First-principles data

crystal & space group & system & theory & remark & result \\
\hline
trigonal MnPd$_{2}$O$_{6}$ & P$\bar{3}$1m, #162 & freestanding sheet, 1-layer & HSE & - & computed E$_{gap}$ 3.26 eV \\
MgAg2TiSe4 & I-4 & - & MACE-MPA-0 (machine-learned potential) & - & ΔE$_{f}$ -0.72 eV per atom \\
hexagonal NbCo (10$\bar{1}$0) surface & P6$_{3}$/mmc, #194 & 4.3 Å thick film & r²SCAN & doubtful & vacuum work function 4.20 eV \\
monoclinic TaW$_{2}$Mo$_{3}$C$_{3}$ & Cm, #8 & neutral C vacancy defect (VC) (next to 4 Mo, 1 Ta and 1 W), calculated in a cell of 27 atoms & GGA-PBEsol & - & mean outward relaxation of the nearest neighbours around the defect -0.026 Å; maximum displacement of a host atom from its unrelaxed position 0.051 Å \\
Ga2B3P5 & Cm & - & PET-OMat-S (machine-learned potential) & - & bulk modulus K 114 GPa \\
cubic CoAsTe & P2$_{1}$3, #198 & - & HISS & - & computed E$_{gap}$ 1.33 eV \\
orthorhombic La$_{5}$Ru$_{2}$Ga & Fmmm, #69 & - & r²SCAN & - & N(E) within ~0.4 eV of E$_{F}$ 0.859 states/eV per atom \\
tetragonal ScTiAl$_{6}$ & P4/mmm, #123 & Al-site Ga (GaAl) (next to 8 Al, 2 Sc and 2 Ti), 1 in every 24 substituted & DFT-LDA & - & N(E) within ~0.4 eV of E$_{F}$ 0.419 states/eV per atom \\
Ag5Cu3 & R3m & - & r²SCAN+SOC & - & N(E) within ~0.2 eV of E$_{F}$ 0.268 states/eV per atom \\
monoclinic LaCoC$_{2}$ & Cc, #9 & Co-site Mn (MnCo), 1 in every 8 substituted & AM05 & doubtful: the moment doesn't fit the electron count, so bands are partly filled on this k-mesh & total spin magnetic moment of the cell 1.869 Bohr magnetons; largest local magnetic moment (spin contribution) 1.990 Bohr magnetons \\
rhombohedral SrI$_{2}$ & R$\bar{3}$m, #166 & freestanding sheet, 2 layers thick & DFT-LDA & - & computed E$_{gap}$ 3.63 eV \\
fergusonite YNbO4 & C2/c & Re substituting for Y, 1 in 8 & r²SCAN+D3(BJ)-ATM & - & substitutional energy 10.47 eV \\
CoNi2Cu5 & R3m & (11-20) surface, 3.7 Å film & EAM (force field) & - & surface energy γ 1.90 J/m² \\
Fe3B4 & Immm & (010) surface, 4.4 Å film & GGA-PBEsol & - & N(E) within ~0.2 eV of E$_{F}$ 0.809 states/eV per atom; spin polarisation in the vicinity of the Fermi level -54.80 %; largest local magnetic moment (spin contribution) 1.620 Bohr magnetons \\
monoclinic MgAu$_{3}$Zn$_{4}$ (010) surface & C2/m, #12 & 3.6 Å thick film & r²SCAN & doubtful & N(E) within ~0.2 eV of E$_{F}$ 0.332 states/eV per atom \\
hexagonal ZrNbW$_{2}$N$_{4}$ & P$\bar{6}$m2, #187 & - & GGA-PBEsol & - & C$_{33}$ 574.6 GPa; C$_{44}$ 139.8 GPa; VRH Poisson's ratio 0.282; longitudinal sound velocity v$_{l}$ (polycrystalline) 6.876 km/s; shear sound speed (polycrystalline) 3.787 km/s; Debye temperature Θ$_{D}$ from the average sound velocity 574.3 K \\
NiCuTe & - & (001) film, about 12 Å thick (on the ordered crystal's own axes), with Fe for the outermost Cu & r²SCAN & - & N(E) within ~0.2 eV of E$_{F}$ 0.636 states/eV per atom; spin polarisation in the vicinity of the Fermi level -33.26 %; largest local magnetic moment (spin contribution) 3.113 Bohr magnetons \\
orthorhombic BaAu & Pnma, #62 & - & r²SCAN & - & N(E) within ~0.2 eV of E$_{F}$ 0.634 states/eV per atom \\
tetragonal Hf$_{4}$NiAl (101) surface & P4/mcc, #124 & 6.1 Å thick film & r²SCAN+rVV10 & - & vacuum work function 3.90 eV \\
Hf2ZnC & R-3m & (11-20) surface, 4.9 Å film & SG4 & doubtful: it includes the strain energy of another functional's geometry & surface energy γ 2.57 J/m² \\
orthorhombic TiTa$_{2}$B$_{4}$ & Immm, #71 & Ta-site Nb (NbTa), 1 in every 10 substituted & AM05 & - & N(E) within ~0.4 eV of E$_{F}$ 0.193 states/eV per atom \\
Pb2SnSSe2 & P-3m1 & - & HISS & doubtful & directionally averaged hole effective mass (harmonic mean) 0.109 m_e \\
monoclinic CaMg$_{2}$Tl$_{4}$Al$_{2}$ & C2/m, #12 & - & MACE-MPA-0 (machine-learned potential) & doubtful: the cell and its end members may not have kept one structure & mixing energy relative to Ca$_{3}$Tl$_{4}$Al$_{2}$ and Mg$_{3}$Tl$_{4}$Al$_{2}$ in the C2/m structure 8.902 meV/atom \\
In3Ga2Al3As8 & Cm & B substituting for Al (site 1 of 3), 1 in 9 & GGA-PBEsol & - & computed largest energy gap near the Fermi level 0.421 eV; computed energy of the lowest unoccupied state relative to the highest occupied state 0.421 eV \\